Calculated properties

formula, system, theory, remark, adsorption energy (negative if bound) [eV]
"Zr(NEtMe)4 adsorbed on Si(100)-(2×1), with one NH2 and one H on each dimer, and every NH2 on the same side of the row", "molecular adsorption, coverage 0.42 nm⁻²", RPBE-D3//r2SCAN+rVV10, not checked against measurements, -0.87